formula, space group, system, functional, remark, result
clean surface of InGaZnO4 in the amorphous phase, -, "O atom (bonded to C, and to Zn of the surface) of intact adsorbed CO2, 0.86 nm⁻² coverage", r2SCAN ΔSCF on r2SCAN+rVV10 geometries, "not checked against measurements; one small patch, and a learned potential made the glass; a bond of the surface opens", O 1s core-electron binding energy shift (ΔCEBE) relative to O bound to C in an isolated CO2 molecule -3.49 eV; ΔBE_initial(O 1s) vs. O bonded to C in CO2(g) -0.99 eV; screening contribution to the O 1s binding energy shift with respect to O bound to C in gaseous CO2 -2.50 eV
non-crystalline In–Ga–Zn oxide with [In]:[Ga]:[Zn] = 1:3:2, -, "O atom (neighbours Ga at 1.98 Å (which has 5 O), Zn at 1.98 Å (4 O), Ga at 2.02 Å (3 O), Zn at 2.05 Å (4 O); 3.27 Å from the defect) at an O vacancy holding one H (charge -1; as H on metal; the missing O was bonded to 1 In, 1 Ga and 2 Zn; nearest metals Zn at 1.4 Å, Ga at 1.6 Å, Zn at 2.3 Å, In at 2.4 Å and Ga at 3.4 Å)", LAK ΔSCF on r2SCAN geometries, "not checked against measurements; a learned potential made the glass; it may ionize in a larger cell; metals trap two of the electrons, and in HSE06 such forms are almost never as stable as charge +1; without the cell's charged background, about 0.2 eV higher per unit of positive charge", "O 1s chemical shift in binding energy, referenced to the average of all O sites in the defect-free film 0.07 eV"
non-crystalline In–Ga–Zn oxide with [In]:[Ga]:[Zn] = 2:1:1, -, "O atom (of a hydroxyl; neighbours Ga at 1.94 Å (which has 5 O), In at 2.20 Å (6 O); H at 0.985 Å; 0.99 Å from the defect) at interstitial H (charge -1; as a hydroxyl; nearest metals Ga at 2.5 Å, Ga at 2.6 Å, In at 2.7 Å, In at 2.7 Å and In at 2.8 Å)", LAK ΔSCF on r2SCAN geometries, "a learned potential made the glass; metals trap two of the electrons, and in HSE06 such forms are almost never as stable as charge +1; includes a lasting rearrangement of the glass; without the cell's charged background, about 0.2 eV higher per unit of positive charge", "O 1s chemical shift in binding energy, referenced to the average of all O sites in the defect-free film 0.76 eV"
amorphous In-Ga-Zn oxide (In:Ga:Zn = 3:1:2), -, "O atom (of a hydroxyl; neighbours Zn at 2.00 Å (which has 4 O), In at 2.21 Å (5 O), In at 2.27 Å (6 O); H at 0.971 Å; 0.97 Å from the defect) at interstitial H (charge +1; as a hydroxyl; nearest metals Zn at 2.2 Å, Ga at 2.5 Å, In at 2.6 Å, In at 2.9 Å and In at 2.9 Å)", r2SCAN ΔSCF, "a learned potential made the glass; without the cell's charged background, about 0.2 eV higher per unit of positive charge", "O 1s chemical shift in binding energy, referenced to the average of all O sites in the defect-free film 1.67 eV"
SiO2 on Si0.75Ge0.25(001) strained to Si, -, O atom (bonded to 2 Si at 1.62 to 1.64 Å with an angle of 133°; 3.4 Å from the defect's centre; 3.0 Å into the amorphous SiO2 from the interface) at an O vacancy (charge 0; 0.7 Å into the amorphous SiO2 from the interface) in a stack, HSE06 ΔSCF, atoms' shifts narrowly missed their lab check; one small model of the interface; the alloy is an ordered stand-in, "EB(O 1s, with defect) − EB(O 1s, same atom without defect) 0.02 eV"
sinoite (Si2N2O), -, "interstitial hydrogen adjacent to an oxygen vacancy, charge -1, atom: O with 2 Si at 1.62 to 1.64 Å, 3.4 Å from the defect", PBEsol ΔSCF on r2SCAN geometries, such values missed their lab check, O 1s core-level binding energy shift from the defect-free crystal -0.72 eV
α-cristobalite SiO2(101) with OSiMe3 and OH coverages of 2.4 and 2.4 nm⁻², -, "O atom (in C3H6O2; bonded to C, and to Si of the surface) of reacted EtCOOH (turned into C4H9O2 (with CH3 from the slab, on Si)), 0.61 nm⁻² coverage", PBEsol ΔSCF on r2SCAN+rVV10 geometries, not checked against measurements; one of several forms of this termination; other products may be lower, core-level O 1s binding-energy shift (relative to O bonded to C in gaseous EtCOOH) -1.71 eV
a-SiO2 on (010)-oriented β-Ga2O3, -, O atom (bonded to 2 Ga at 1.77 to 1.79 Å with an angle of 118°; 0.8 Å into the β-Ga2O3 from the interface) in a stack, r2SCAN ΔSCF on HSE06 geometries, atoms' shifts narrowly missed their lab check; one small model of the interface, O 1s BE shift vs. the mean BE inside β-Ga2O3 -1.22 eV
bare Mo(110), -, "O atom (bonded to C, and to Mo of the surface) of intact adsorbed benzaldehyde, coverage 0.89 per nm²", PBEsol ΔSCF on r2SCAN+rVV10 geometries, not checked against measurements, "core-level O 1s binding-energy shift (relative to O bonded to C in gaseous benzaldehyde, after adding the adsorbate-free surface's work function) -1.67 eV"
non-crystalline In–Ga–Zn oxide with [In]:[Ga]:[Zn] = 4:2:3, -, "O atom (neighbours Ga at 1.94 Å (which has 5 O), Zn at 1.96 Å (4 O), In at 2.21 Å (6 O), In at 2.25 Å (5 O); 2.45 Å from the defect) at an O vacancy (charge 0; the missing O was bonded to 3 In and 1 Zn; nearest metals In at 1.9 Å, In at 2.2 Å, Zn at 2.3 Å, In at 2.3 Å and Zn at 3.2 Å)", LAK ΔSCF on r2SCAN geometries, not checked against measurements; a learned potential made the glass; it may ionize in a larger cell, "O 1s chemical shift in binding energy, referenced to the average of all O sites in the defect-free film -0.21 eV"
non-crystalline In–Ga–Zn oxide with [In]:[Ga]:[Zn] = 1:1:2, -, "O atom (neighbours Ga at 1.82 Å (which has 4 O), In at 2.09 Å (5 O), In at 2.13 Å (5 O); 2.74 Å from the defect) at an O vacancy (charge +2; the missing O was bonded to 1 In and 2 Ga; nearest metals In at 2.2 Å, Ga at 3.0 Å, Ga at 3.0 Å, Zn at 3.1 Å and Ga at 3.4 Å)", HSE06 ΔSCF on r2SCAN geometries, "not checked against measurements; a learned potential made the glass; without the cell's charged background, about 0.2 eV higher per unit of positive charge", "O 1s chemical shift in binding energy, referenced to the average of all O sites in the defect-free film 0.07 eV"
non-crystalline In–Ga–Zn oxide with [In]:[Ga]:[Zn] = 2:1:2, -, "O atom (neighbours Zn at 2.00 Å (which has 4 O), Zn at 2.02 Å (4 O), In at 2.18 Å (5 O), In at 2.25 Å (6 O); 2.7 Å from the defect) at an O vacancy (charge 0; the missing O was bonded to 2 Ga and 1 Zn; nearest metals Ga at 1.4 Å, Ga at 1.7 Å, Zn at 2.0 Å, Zn at 3.0 Å and In at 3.2 Å)", r2SCAN ΔSCF, not checked against measurements; a learned potential made the glass, "O 1s chemical shift in binding energy, referenced to the average of all O sites in the defect-free film 0.11 eV"
tetragonal SrTiO3, No. 140, "zinc replacing titanium, charge -2, atom: O with 1 Ti at 1.83 Å, 1 Zn at 2.05 Å and 4 Sr at 2.59 to 2.88 Å, 2.0 Å from the defect", PBEsol ΔSCF on r2SCAN geometries, such values missed their lab check, O 1s XPS chemical shift vs. the equivalent site in the defect-free crystal -0.10 eV; O 1s BE shift referenced to the mean over O sites in the pristine host -0.10 eV
4H-SiC, -, "interstitial oxygen adjacent to boron replacing carbon, 4H polytype, charge -1, on the C site with 4 Si at 1.89 Å, atom: O with 1 B at 1.43 Å and 2 Si at 1.58 to 2.09 Å, part of the defect", PBEsol ΔSCF on r2SCAN geometries, "such values missed their lab check; less sure, as charge may have moved towards the hole", O 1s BE shift referenced to the oxygen-on-carbon defect with charge +2 -3.14 eV
"indium gallium oxide (amorphous, 2 In per 1 Ga)", -, hydroxyl's O at interstitial H (charge -1; with two electrons trapped on metals), LAK ΔSCF on r2SCAN geometries, "a learned potential made the glass; without the cell's charged background, about 0.2 eV higher per unit of positive charge; some sites may ionize in a larger cell; some sites aren't minima in HSE06; some sites include a lasting rearrangement of the glass; most sites are probably less stable than at charge +1", "mean O 1s binding energy of 8 sites minus that of all O atoms in the defect-free film 1.29 eV; lowest O 1s core-level shift among 8 sites, relative to the mean O 1s binding energy of the defect-free film 0.30 eV; shift in O 1s core-electron binding energy (ΔCEBE) from the O average of the film without defects, maximum of 8 sites 2.20 eV"
a-SiO2/a-InGaZnO4 stack, -, "O atom (bonded to 1 Ga at 1.97 Å, 2 Zn at 1.98 to 1.99 Å and 1 In at 2.07 Å; 1.0 Å into the amorphous InGaZnO4 from the interface) in a stack", HSE06 ΔSCF, atoms' shifts narrowly missed their lab check; one small model of the interface, O 1s BE shift (reference: mean peak position inside the amorphous InGaZnO4 film) 0.03 eV
metal-insulator-metal stack of monoclinic (010) ZrO2 with (001) TiN electrodes and an additional oxygen dose of 5.5 × 10¹⁴ atoms/cm², -, O atom (bonded to 1 Ti at 1.98 Å and 2 Zr at 2.04 to 2.17 Å; 2.5 Å from the defect's centre; 1.9 Å into the monoclinic ZrO2(010) from the electrode's outer plane) at an O vacancy (2.0 Å into the monoclinic ZrO2(010) from the electrode's outer plane) in a stack, PBEsol ΔSCF on r2SCAN geometries, atoms' shifts narrowly missed their lab check; one small model of the interface; includes a wider rearrangement of the stack; atoms move off their sites; the defect has rebonded away from its first site, "EB(O 1s, with defect) − EB(O 1s, same atom without defect) 0.49 eV; O 1s chemical shift due to initial-state effects, relative to the same atom in the defect-free system 0.20 eV; final-state relaxation contribution to the O 1s BE shift vs. the same atom with no defect 0.29 eV"
diamond cubic Si, Fd-3m, "C on Si's site next to interstitial O, charge 0, atom: O with 2 Si at 1.61 to 1.63 Å, part of the defect", HSE06 ΔSCF on r2SCAN geometries, such values missed their lab check; one k-point can split like atoms by about 0.3 eV, O 1s core-level binding energy shift relative to interstitial O in charge state 0 0.17 eV
baddeleyite-type HfO2, -, "interstitial hydrogen adjacent to titanium replacing hafnium, charge +1, atom: O with 1 H at 0.98 Å, 1 Ti at 2.13 Å and 2 Hf at 2.21 to 2.27 Å, 1.0 Å from the defect", r2SCAN ΔSCF, such values missed their lab check, O 1s XPS chemical shift vs. the equivalent site in the defect-free crystal 2.25 eV; O 1s BE shift referenced to the mean over O sites in the pristine host 2.01 eV; initial-state contribution to the O 1s core-level shift relative to the same site in the perfect crystal 1.68 eV; core-hole screening component of the oxygen 1s XPS chemical shift vs. the same crystallographic site in the defect-free crystal 0.57 eV
non-crystalline In–Ga–Zn oxide with [In]:[Ga]:[Zn] = 3:1:1, -, "O atom (neighbours Ga at 1.82 Å (which has 4 O), In at 2.07 Å (5 O), In at 2.09 Å (6 O)), melt-quench model no. 4, without defects", HSE06 ΔSCF on r2SCAN geometries, not checked against measurements; a learned potential made the glass, "O 1s chemical shift in binding energy, referenced to the average of all O sites in the defect-free film 0.23 eV"
4H-SiC with a nitrided SiO2 dielectric on its polar faces, -, O atom (bonded to 2 Si at 1.61 to 1.62 Å with an angle of 144°; 4.7 Å from the defect's centre; 3.2 Å into the amorphous SiO2 from the interface at the Si face (0001) of 4H-SiC) at an O vacancy (charge 0; 5.4 Å into the amorphous SiO2 from the interface at the Si face (0001) of 4H-SiC) in a stack, PBEsol ΔSCF on HSE06 geometries, atoms' shifts narrowly missed their lab check; one small model of the interface, "O 1s binding energy shift relative to the average inside the defect-free amorphous SiO2 -0.21 eV; initial-state term of the O 1s XPS chemical shift, measured from the mean peak position within the amorphous SiO2 layer of the model without the defect 0.08 eV; final-state contribution to the O 1s core-level shift relative to the mean line inside defect-free amorphous SiO2 -0.29 eV"
wurtzite ZnO, P63mc, "Sb on Zn's site, charge +1, atom: O with 1 Sb at 2.04 Å and 3 Zn at 2.08 to 2.09 Å, 2.0 Å from the defect", HSE06 ΔSCF on r2SCAN geometries, such values missed their lab check, O 1s core-level binding energy shift from the defect-free crystal 1.11 eV
hydroxylated α-Al2O3(0001) surface with 15.3 bridging OH groups per nm², -, "O atom (in C10H14IrO4; bonded to C and Ir; O-C 1.28 Å, O-Ir 1.99 Å; one of 2 alike) of the adsorbed product of the step O-H* + Ir(acac)3 → O-Ir(acac)2* + Hacac, 0.73 nm⁻² coverage", HSE06 ΔSCF on r2SCAN+rVV10 geometries, not checked against measurements; the product may have lower forms, core-level O 1s binding-energy shift (relative to O bonded to C and Ir in gaseous Ir(acac)3) -0.54 eV
β-Ga2O3, No. 12, "oxygen vacancy adjacent to carbon replacing oxygen, charge +2, on the O site with 4 Ga at 1.87 to 2.08 Å and the O site with 3 Ga at 1.84 to 1.94 Å, atom: O with 1 C at 1.57 Å and 2 Ga at 1.94 to 1.96 Å, 1.6 Å from the defect", r2SCAN ΔSCF, such values missed their lab check, O 1s XPS chemical shift vs. the equivalent site in the defect-free crystal 2.37 eV; O 1s BE shift referenced to the mean over O sites in the pristine host 2.49 eV; initial-state contribution to the O 1s core-level shift relative to the same site in the perfect crystal 2.77 eV; core-hole screening component of the oxygen 1s XPS chemical shift vs. the same crystallographic site in the defect-free crystal -0.40 eV
SiO2 on Si(001) (model 3), -, O atom (bonded to 2 Si at 1.60 Å with an angle of 162°; 3.2 Å from the defect's centre; 2.2 Å into the amorphous SiO2 from the interface) at a Si dangling bond (backed by three Si) with added F (charge 0; 0.1 Å into the Si from the interface) in a stack, HSE06 ΔSCF, atoms' shifts narrowly missed their lab check; one small model of the interface, O 1s binding energy shift relative to the average inside the defect-free amorphous SiO2 -0.19 eV
non-crystalline In–Ga–Zn oxide with [In]:[Ga]:[Zn] = 1:3:6, -, "O atom (neighbours Zn at 1.82 Å (which has 4 O), Zn at 1.89 Å (4 O), Zn at 1.91 Å (4 O); 2.63 Å from the defect) at an O vacancy (charge +2; the missing O was bonded to 1 Ga and 2 Zn; nearest metals Zn at 1.9 Å, Ga at 2.4 Å, Zn at 2.5 Å, Ga at 2.8 Å and Zn at 3.6 Å)", r2SCAN ΔSCF, "not checked against measurements; a learned potential made the glass; without the cell's charged background, about 0.2 eV higher per unit of positive charge", "O 1s chemical shift in binding energy, referenced to the average of all O sites in the defect-free film -0.86 eV"
"bare (010) surface of NiSi (space group Pnma, b < a and b < c)", -, "O atom (bonded to 2 Si of the surface; one of 2 alike) of reacted O2 (split into 2 × O (on Si)), 0.89 nm⁻² coverage", RPBE ΔSCF on r2SCAN+rVV10 geometries, "not checked against measurements; the thin slab distorts; the surface is metastable, as it has a lower form; other products may be lower", "O 1s binding energy shift relative to O bonded to 2 H in gas-phase H2O, with the work function of the adsorbate-free surface added -4.97 eV"
metal-insulator-metal stack of monoclinic (010) HfO2 with (001) TiN electrodes and an additional oxygen dose of 3.7 × 10¹⁴ atoms/cm², -, "O atom (bonded to 1 Al at 1.87 Å, 2 Hf at 2.08 to 2.56 Å and 1 Ti at 2.08 Å; bonded to the added Al; 2.0 Å into the monoclinic HfO2(010) from the electrode's outer plane) at Al on N's site (2.4 Å into the monoclinic HfO2(010) from the electrode's outer plane) in a stack", r2SCAN ΔSCF, atoms' shifts narrowly missed their lab check; one small model of the interface; includes a wider rearrangement of the stack; atoms move off their sites; the shift's zero is unsure by a few tenths of an eV, ΔEB(O 1s) with respect to the mean EB 3 to 5.5 Å from the metal in monoclinic HfO2(010) without the defect 0.30 eV
metal-insulator-metal structure with W(110) electrodes and an amorphous HfO2 dielectric, -, O atom (bonded to 2 Hf at 1.88 to 2.03 Å with an angle of 114°; 3.6 Å into the amorphous HfO2 from the electrode's outer plane) in a stack, r2SCAN ΔSCF, "atoms' shifts narrowly missed their lab check; one small model of the interface; the stack has a lower, rebuilt form; the shift's zero is unsure by a few tenths of an eV", ΔBE(O 1s) vs. the mean in amorphous HfO2 at 3–5.5 Å from the metal -0.26 eV
HfO2/SiO2/Si(001), -, O atom (bonded to 1 Si at 1.66 Å and 1 P at 1.66 Å with an angle of 148°; bonded to the added P; 0.1 Å into the Si from the Si/SiO2 interface at the channel's upper face) at a Si dangling bond (backed by two Si and one O) with P in place of the Si (charge 0; 0.5 Å into the Si from the Si/SiO2 interface at the channel's upper face) in a stack, HSE06 ΔSCF, atoms' shifts narrowly missed their lab check; one small model of the interface; includes this model's interface dipole, O 1s XPS chemical shift from the mean line inside the amorphous SiO2 on the top face of the channel in the defect-free stack -0.91 eV
amorphous Al2O3 on amorphous SiO2, -, O atom (bonded to 2 Si at 1.67 to 1.81 Å and 1 Al at 1.89 Å; 4.6 Å from the defect's centre; 0.5 Å into the amorphous Al2O3 from the interface) at an O vacancy (charge +2; 1.7 Å into the amorphous SiO2 from the interface) in a stack, r2SCAN ΔSCF on HSE06 geometries, atoms' shifts narrowly missed their lab check; one small model of the interface; atoms move off their sites; not converged with the cell's size, "EB(O 1s, with defect) − EB(O 1s, same atom without defect) 3.80 eV"
"gallium zinc oxide (amorphous, 5 Ga per 1 Zn)", -, "O atom (of a hydroxyl; neighbours Ga at 1.92 Å (which has 4 O), Ga at 2.17 Å (4 O); H at 0.974 Å; 0.97 Å from the defect) at interstitial H (charge -1; as a hydroxyl; nearest metals Ga at 2.3 Å, Zn at 2.4 Å, Ga at 2.5 Å, Ga at 2.6 Å and Ga at 2.7 Å)", r2SCAN ΔSCF, "a learned potential made the glass; metals trap two of the electrons, and in HSE06 such forms are almost never as stable as charge +1; includes a lasting rearrangement of the glass; without the cell's charged background, about 0.2 eV higher per unit of positive charge", "O 1s chemical shift in binding energy, referenced to the average of all O sites in the defect-free film 1.56 eV"